First-principles data

PtIr2O6 (platinum iridium oxide) (space group R-3m, No. 166) by DFT-r2SCAN (remark: the magnetic order is undecided) => magnetic moment per atom 0.00 μB per atom
AgPt2S3 (silver platinum sulfide) (space group P4_2/mmc, No. 131) by DFT-r2SCAN => ρ_calc 8.25 g/cc, decomposition energy ΔE_d (compound minus competing phases) 75 meV per atom, density of states at the Fermi level 0.27 per eV per atom
Ta2NiO4Se2 (space group Pmm2, No. 25) by PET-OMat, harmonic, on a structure that the potential relaxed and DFT didn't => lowest Γ-point optical phonon frequency from a machine-learned potential (negative if imaginary) -2216 cm^-1, highest Γ-point phonon frequency without LO-TO splitting (machine-learning potential) 4462 cm^-1
intermetallic VWNi2 (space group Pm, No. 6) by DFT-r2SCAN => average volume per atom 12.4 Å³/atom
Rb2ThIrO6 (space group P63mc) by DFT-r2SCAN (remark: the magnetic order is undecided) => highest magnetic moment on any atom 1.13 Bohr magnetons, μ_0M_s 0.00 T
vanadyl phosphate (space group P3m1, No. 156), no spin by DFT-r2SCAN => theoretical band gap 0.54 eV
ZrNb4N6 (zirconium niobium nitride) (space group P6_322, No. 182), no spin by DFT-r2SCAN => B_0 276 GPa
Sc3InSe4 (scandium indium selenide) (space group C2/m, No. 12) by r2SCAN+rVV10 => ρ_calc 4.80 g/cc, decomposition energy ΔE_d (compound minus competing phases) 144 meV per atom, energy of cohesion 4.85 eV atom⁻¹, density of states at the Fermi level 0.31 per eV per atom
Al2V2BO8 (space group P2_1, No. 4) by DFT-HSE06 => E_form -2.80 eV atom⁻¹
HfZr2N4 (space group Pnma) by DFT-r2SCAN => E_form -1.82 eV atom⁻¹
TbInZrS5 (terbium indium zirconium sulfide) (space group P2_1/c, No. 14) by DFT-r2SCAN (remark: 4f levels left out) => theoretical smallest direct gap 1.32 eV
Mn3TaN4 (manganese tantalum nitride) (space group P-43m, No. 215), (110) face by DFT-r2SCAN => surface energy 1.81 J/m^2
Cu2Mo2O5 (copper molybdenum oxide) (space group C2/m, No. 12) by DFT-r2SCAN => magnetic moment per atom 0.00 μB per atom
Ca2SnPF3 (space group P-3m1, No. 164) by DFT-r2SCAN => average volume per atom 18.6 Å³/atom
Ca3LaGaSb4 (space group Pmmm) by DFT-r2SCAN => magnetic moment per atom 0.00 μB per atom
FeVO(PO4) (space group C2/c) by r2SCAN+U => shear elastic modulus 73 GPa, Young's modulus 190 GPa